First-principles data

compound  space group  case  method  remark  result  expt.
ordered Hf₀.₅Ti₁.₅N  Amm2, #38  (010) slab, thickness t = 3.5 Å  PBEsol  -  DOS within ~0.2 eV of EF 0.809 states/eV per atom  -
ordered W₀.₅Mo₀.₅O₃  Pm, #6  2D sheet, 2L  rVV10  -  calculated lowest direct bandgap 1.744 eV  -
NbMoSSe3  P3m1  neutral S vacancy, 24-atom cell, from the pure elements  PBE+D2  doubtful: it includes the strain energy of another functional's geometry  formation enthalpy 3.42 eV  -
FeLiP  P4/nmm, #129  point defect Va(P)×, supercell of 24 atoms  PBE  -  DOS within ~0.4 eV of EF 0.509 states/eV per atom; spin polarization near the Fermi level -27.35 %; total spin moment ms of the cell 5.62 μB; largest on-site spin moment 1.733 μB  -
ZrSiC₂  R3m, #160  point defect Si(Zr)×, supercell of 28 atoms  r2SCAN  -  mean outward displacement of first-shell atoms from the defect site -0.199 Å; maximum atomic displacement in the host lattice 0.248 Å  -
simple cubic Ge  Pm-3m  neutral Ge vacancy, 32-atom cell  PBE  -  DOS within ~0.4 eV of EF 0.467 states/eV per atom  -
CoNb₄P  P4/mcc, #124  point defect Va(Co)×, supercell of 24 atoms  PBE  -  mean outward displacement of first-shell atoms from the defect site -0.021 Å; maximum atomic displacement in the host lattice 0.068 Å  -
ordered Ge₀.₈Si₀.₂  C2/m, #12  -  LDA  -  average volume per atom 21.7 Å3/atom  -
ordered Zr₀.₅Ti₀.₅SnS₂Se₂  -  2D sheet  r2SCAN  -  calculated band gap Eg 0.00 eV  -
Zr₂HfS₆  P3̄m1, #164  point defect Sᵢ×, 36-atom host supercell, chemical potentials taken from the elemental phases  PBE  doubtful: it includes the strain energy of another functional's geometry  formation enthalpy 1.63 eV  -
Ag2CuNiAu4Sn4  C2/m  -  WC  -  DOS within ~0.4 eV of EF 0.414 states/eV per atom  -
rocksalt scandium mononitride  Fm3̄m, #225  (110) slab, thickness t = 11.2 Å  LDA  doubtful: it includes the strain energy of another functional's geometry  surface energy γ 3.13 J m⁻²  -
ScInN2  R-3m  Pb substituting for Sc, 1 in 7  PBE  doubtful: the moment doesn't fit the electron count, so bands are partly filled on this k-mesh  total spin moment ms of the cell 0.866 μB; largest on-site spin moment 0.114 μB  -
2H-tungsten(IV) selenide  P6₃/mmc, #194  -  optB86b-vdW  -  calculated band gap Eg 0.96 eV  band gap = 1.16 eV (single crystal, indirect, photocurrent spectroscopy)
GaAlP2  P3m1  (11-20) surface, 3.8 Å film  LDA  -  ionization potential (IP) 6.04 eV  -
GaIn₂Te₃  Immm, #71  -  PBE  -  lowest zone-center optical phonon frequency (negative if imaginary) 32.75 cm^-1  -